Simulation summary

ωB97X-D3(BJ) gives the protolytic elimination of HF from WOFI$_3$ + HI to form WOI$_4$ in the gas phase a W–F bond distance (reacting bond, first reactant) of 1.87 Å, a W–F Mayer bond order in the first reactant (reacting bond) of 0.98, a q(W) (Hirshfeld, reactant 1) of 0.60 e, a R_H–I (reacting bond in reactant 2) of 1.61 Å and a second-reactant Mayer bond order for the H–I bond that undergoes reaction of 0.99.